First-principles data

PBE0 predicts that Ge at the P position (Ge$_{P}$) in Na$_{4}$HgP$_{2}$ (space group R$\bar{3}$m) (substituted fraction x = 1/8) has a theoretical widest gap near the Fermi level of 0.772 eV, a theoretical gap between filled and empty levels of 0.000 eV, a net spin moment of the cell of 1 μB and a largest spin moment on one atom of 0.211 μB. PBEsol gives the (010) HfWO$_{4}$ surface (space group Pmmm) (10.3-Å-thick slab) a mean distance to the nearest neighbour of 1.972 Å, a distance between the film's outermost nuclei of 9.234 Å and a shortest distance between two atoms of 1.884 Å. r2SCAN predicts that Cu substituting for Co in CoAl2O4 (space group Fd-3m) (1 in 8) (remark: doubtful: the moment doesn't fit the electron count, so bands are partly filled on this k-mesh) has a net spin moment of the cell of 2.304 μB and a largest spin moment on one atom of 2.470 μB. r2SCAN gives KNa3Te2O6 (space group P-3) a theoretical band gap of 3.91 eV. LDA gives a 2D sheet of Ni$_{2}$P$_{2}$As$_{3}$F$_{3}$ (space group Cm) (number of layers: 1) (remark: doubtful: it includes the strain energy of another functional's geometry) a formation energy of -0.61 eV/atom. rSCAN gives the (110) BaGe$_{5}$ surface (space group Imma) (4.2-Å-thick slab) (remark: doubtful: it includes the strain energy of another functional's geometry) a surface energy of 0.38 J/m2. PBE predicts that Zr at the Y position (Zr$_{Y}$) (site 3 of 3) in Y$_{3}$Sc$_{4}$N$_{7}$ (space group R3m) (substituted fraction x = 1/9) (remark: doubtful: it includes the strain energy of another functional's geometry) has a substitution energy of -0.86 eV. r2SCAN predicts that Al at the Si position (Al$_{Si}$) in ZrSiC$_{2}$ (space group R3m) (substituted fraction x = 1/7) has a substitution energy of 0.67 eV. PBE gives β-quartz GeO$_{2}$ (remark: doubtful) a mean distance to the nearest neighbour of 1.750 Å and a mean distance from Ge to its 4 nearest neighbours of 1.750 Å. PBE predicts that the (010) TiNiAl$_{4}$ surface (space group Amm2) (7.8-Å-thick slab) (remark: doubtful: it includes the strain energy of another functional's geometry) has a surface energy of 1.47 J/m2. PBEsol predicts that the (11$\bar{2}$0) 1T-PtTe$_{2}$ surface (6.1-Å-thick slab) has a density of states within about 0.2 eV of the Fermi level of 0.448 states/eV per atom. PBE+D3(BJ) predicts that a 2D sheet of Bi$_{2}$InSbTe$_{6}$ (space group Cm) (2 monolayers) has a mean distance to the nearest neighbour of 3.011 Å, a height between the outermost atoms of 17.50 Å and a mean spacing of the layers of 10.03 Å. PBE gives Hf$_{2}$Zr$_{4}$C$_{3}$N$_{3}$ (space group C2/m) a density of states within about 0.4 eV of the Fermi level of 0.250 states/eV per atom. HSE06@PBE predicts that HfZrO$_{4}$ (space group P2$_{1}$) has a theoretical band gap of 5.64 eV. r2SCAN predicts that Zr at the Th position (Zr$_{Th}$) in ThB$_{6}$ (space group Pm$\bar{3}$m) (substituted fraction x = 1/4) has a density of states within about 0.4 eV of the Fermi level of 0.235 states/eV per atom. PBE+D3(BJ) predicts that a (10$\bar{1}$0)-oriented film of MgTe (slab thickness of about 12 Å) has a theoretical band gap of 2.43 eV. PBE predicts that the (100) surface of GaAlP2 (space group Pmn21) (5.8 Å film) (remark: doubtful: it includes the strain energy of another functional's geometry) has a surface energy of 0.81 J/m2. rev-vdW-DF2 predicts that a 2D sheet of InGaSeTe (space group R3m) (2 monolayers) (remark: doubtful: the cell isn't fully relaxed) has an electron affinity of 4.26 eV. PBE predicts that a (11$\bar{2}$0)-oriented film of Bi (approx. thickness 12 Å, Sn instead of the outermost Bi) has a work function of 3.97 eV. PBE gives the (11$\bar{2}$0) Al$_{3}$N$_{2}$As surface (space group P3m1) (6.5-Å-thick slab) a theoretical band gap of 0.54 eV. PET-OMAD-S (machine-learned potential) gives the (100) surface of alpha-ZrSi (space group Pnma) (10.4 Å film) a surface energy of 2.37 J/m2. PBEsol gives the (100) VNbO$_{4}$ surface (space group I$\bar{4}$m2) (7.8-Å-thick slab) a work function of 4.48 eV. r2SCAN predicts that Au$_{6}$Cu (space group R$\bar{3}$m) has a density of states within about 0.2 eV of the Fermi level of 0.283 states/eV per atom. MACE-MPA-0 (machine-learned potential) gives the (10$\bar{1}$0) KMgSb surface (space group P6$_{3}$mc) (8.3-Å-thick slab) a surface energy of 0.34 J/m2.